Calculated properties

[HSE06 hybrid DFT] LaO2 (P-1, No. 2): calculated minimum direct band gap = 2.47 eV
[HSE06 hybrid DFT] TiRaTeO6 (P-31c, No. 163): calculated minimum direct band gap = 4.06 eV, bandgap calculated with spin–orbit coupling (SOC) = 3.99 eV, calculated SOC-corrected minimum direct gap = 3.99 eV
[HSE06 hybrid DFT] UMnBa3S6 (R-3c, No. 167): calculated minimum direct band gap = 2.23 eV
[HSE06 hybrid DFT] GaFe2Li3O6 (P-3m1, No. 164): calculated minimum direct band gap = 2.97 eV
[HSE06 hybrid DFT] Cs2TlScF6 (Fm-3m): calculated minimum direct band gap = 6.60 eV, bandgap calculated with spin–orbit coupling (SOC) = 5.95 eV, calculated SOC-corrected minimum direct gap = 6.02 eV
[HSE06 hybrid DFT] NpS2I2 (C2/m, No. 12): calculated minimum direct band gap = 2.04 eV
[HSE06 hybrid DFT] Na3Cr3SnO8 (R-3m): calculated minimum direct band gap = 4.90 eV, bandgap calculated with spin–orbit coupling (SOC) = 4.71 eV
[r2SCAN+rVV10] C15H11BrO (P-1, No. 2): calculated minimum direct band gap = 2.30 eV
[HSE06 hybrid DFT] PdKRbCl4 (Pmmm, No. 47): calculated minimum direct band gap = 3.16 eV, bandgap calculated with spin–orbit coupling (SOC) = 3.11 eV
[HSE06 hybrid DFT] KLi2NbSe4 (I-42m): calculated minimum direct band gap = 2.34 eV, bandgap calculated with spin–orbit coupling (SOC) = 2.29 eV
[HSE06 hybrid DFT] C10H10ClN3O2S (Cc, No. 9): calculated minimum direct band gap = 4.85 eV, bandgap calculated with spin–orbit coupling (SOC) = 4.80 eV
[HSE06 hybrid DFT] Li2AlCO7P (P2_1/m, No. 11): calculated minimum direct band gap = 7.79 eV, bandgap calculated with spin–orbit coupling (SOC) = 7.74 eV
[HSE06 hybrid DFT] SnICl (Pnma): calculated minimum direct band gap = 3.15 eV, bandgap calculated with spin–orbit coupling (SOC) = 2.97 eV, calculated SOC-corrected minimum direct gap = 2.98 eV
[HSE06 hybrid DFT] NpMnLi2S4 (P2/m, No. 10): calculated minimum direct band gap = 1.93 eV
[HSE06 hybrid DFT] KNd2NbO6 (C2/m) (remark: 4f levels left out): calculated minimum direct band gap = 5.26 eV
[HSE06 hybrid DFT] DyWB4 (Pbam) (remark: 4f levels left out): calculated minimum direct band gap = 0.53 eV